crystal & symmetry & functional & second-order elastic constant C11 [GPa] & second-order elastic constant C12 [GPa] & second-order elastic constant C13 [GPa] & second-order elastic constant C33 [GPa] & second-order elastic constant C44 [GPa] & second-order elastic constant C14 [GPa] \\
\hline
CaRh4Ga2Si & R-3m, rhombohedral & r²SCAN & 245 & 125 & 66.4 & 53.4 & 42.7 & 0.8 \\